Simulation summary

UNp5S6 [C2/m] / DFT-r2SCAN / net magnetization 0.00 Bohr magnetons per atom
orthorhombic Cs$_5$CrCl$_8$ [No. 65] / r2SCAN+U+rVV10 / effective DOS N$_v$ (T = 300 K) 6.9e+20 cm^-3 / energy separation to the next valence band of the same spin 0.00 eV / absolute energy difference between the majority- and minority-spin VBMs 0.07 eV
monoclinic Zr$_3$CoBi [No. 11] / DFT-r2SCAN / elastic stiffness C44 39.6 GPa / elastic stiffness C55 51.2 GPa / elastic stiffness C66 59.7 GPa / elastic stiffness C15 -9.2 GPa / elastic stiffness C25 5.4 GPa / elastic stiffness C35 -8.3 GPa
monoclinic MnNb$_2$Te$_4$ [No. 12] / DFT-r2SCAN / elastic stiffness C11 98.8 GPa / elastic stiffness C12 36.0 GPa / elastic stiffness C13 26.9 GPa / elastic stiffness C22 99.5 GPa / elastic stiffness C23 46.4 GPa / elastic stiffness C33 131 GPa
rhombohedral K$_3$CeU$_3$Se$_8$ [No. 166] / r2SCAN+rVV10 / μ_Ce 1.02 μ_B / μ_U 2.46 μ_B
CaCoRuB2 [I-4m2] / DFT-r2SCAN / ρλ figure of merit along the worst transport axis 28.8 ×10⁻¹⁶ Ω m²
C18H26K2N2O4S4 [P-1] / DFT-r2SCAN / r2SCAN gap without SOC 2.99 eV
La2PdPt3Sb4 [P-4m2] / DFT-r2SCAN / average net Bader charge per La atom 1.65 e / average net Bader charge per Pd atom -0.61 e / average net Bader charge per Pt atom -1.18 e / average net Bader charge per Sb atom 0.21 e
rhombohedral FrBiTe$_2$ [No. 166] / DFT-HSE06 / calculated band-gap energy 1.53 eV
monoclinic Zr$_3$Pt$_2$Ga$_4$ [No. 12] / DFT-r2SCAN / L* value 77 / CIELAB a* (+ red, − green) 1 / b* 0.00 / chroma (C*$_{ab}$) 1
hexagonal NdCo₄B [P6/mmm] / DFT-r2SCAN (remark: 4f moments left out) / logarithmic derivative of the magnetic moment with respect to volume 1.41 / K 153 GPa
monoclinic ZnV$_3$O$_8$ [No. 8] / DFT-HSE06 / calculated minimum direct band gap 1.91 eV